DFT results

one Xe guest atom on suspended monolayer graphene with a six-vacancy pore (one ring) was studied in transition-state theory on HSE06-D3(BJ) on r2SCAN+rVV10 geometries (remark: not checked against measurements; rough, by a factor of ten or more; no tunnelling), where its log10 of the crossing frequency in s⁻¹ through a single pore from the gas at 1 bar, 25 °C equals 0.4 and its log10 of the crossing frequency in s⁻¹ through a single pore from the gas at 1 bar, 400 °C equals 3.6. Within transition-state theory on r2SCAN+rVV10, single N atom, free-standing graphene, 21.8° tilt grain boundary of 5- and 7-rings (remark: not checked against measurements; bonds of the sheet break open; only between two bound sites, not for getting free; leaving the opening costs more; rough, by a factor of ten or more; no tunnelling) is found to have a log₁₀(k/s⁻¹) for through-sheet barrier crossing from the landing site at 25 °C of -5.4, a lg A for crossing the sheet from the landing state, 25 °C, A in s⁻¹ of 12.6, a log₁₀(k/s⁻¹) for through-sheet barrier crossing from the landing site at 400 °C of 4.8 and a lg A for crossing the sheet from the landing state, 400 °C, A in s⁻¹ of 12.8.